Simulation summary

Q: What does r2SCAN give for monoclinic NaRuO2 [C2/m, monoclinic]?
A: The density ρ is 6.02 g/cc, the decomposition energy (negative if stable) is 62 meV atom⁻¹, the cohesive energy is 4.57 eV atom⁻¹ and the electronic DOS g(EF) is 0.11 per eV per atom.

Task: estimate the r2SCAN result for monoclinic Co5Pt2 [C2/m, monoclinic].
Answer: density ρ 13.23 g/cc, decomposition energy (negative if stable) 56 meV atom⁻¹, cohesive energy 5.06 eV atom⁻¹ and electronic DOS g(EF) 0.79 per eV per atom